Computed values

Compound, Space group, Theory, ¹¹⁹Sn quadrupole splitting [mm/s]
BaSn₂OF₄, "I4/mmm, no. 139", r2SCAN+rVV10, 3.13